Q: What does r2SCAN give for Au$_3$NaSn$_4$ (P6$_3$mc, hexagonal)?
A: The cell volume per atom is 24.0 A^3/atom.